| compound | space group | functional | electron mass (in the ab plane) [m_e] | electron mass (along c) [m_e] |
|---|---|---|---|---|
| CsTlRuBr₆ | P312 | r2SCAN+rVV10 | 13 | 3.5 |